Computed values

1. tetragonal Ca2 Si1 Te4 (I-42m): DFT (LDA) softest optical mode frequency at q = 0 (negative if unstable) 29.76 1/cm